Calculated properties

Task: estimate the HSE06 hybrid DFT result for Nb₅C₂(0 0 1) in C2/c (13.6 Å thick layer).
Answer: electronic density of states near the Fermi level (within about 0.2 eV) 0.374 states/eV per atom

Task: estimate the DFT (PBEsol) result for Rh₃Ni in Fmmm (remark: doubtful: it relaxed to a cell whose proportions differ from the given one's by over 8%).
Answer: electronic density of states near the Fermi level (within about 0.4 eV) 1.484 states/eV per atom, degree of spin polarisation around EF -4.68 %, G_Hill 140.5 GPa, aggregate Young's modulus Y (VRH) 359.4 GPa, elastic tensor component C11 391.4 GPa and elastic tensor component C12 204.5 GPa

Q: What does DFT (PBEsol) give for Sr₂ScBiO₆ in P2₁/c?
A: The elastic Debye temperature θD is 471.6 K.

Task: estimate the DFT (PBEsol) result for Tl₄Cr₂F₂I₅Cl in C2/m.
Answer: incompressibility 29 GPa

Task: estimate the DFT (PBEsol) result for SrV3O8 in C2/m.
Answer: cell volume per atom 14.0 Å3/atom

Q: What does HSE06 hybrid DFT give for the (110) surface of Ag2SiAs2 in I-42d (12.0 Å film)?
A: The theoretical VBM–CBM gap is 1.53 eV.

Task: estimate the SevenNet-l3i5 (machine-learned potential) result for AgCuAuI₄ in C2.
Answer: cell volume per atom 35.6 Å3/atom

Task: estimate the DFT (PBEsol) result for the (11-20) surface of Pb2O3 in R-3 (5.8 Å film).
Answer: surface formation energy 0.59 J/m^2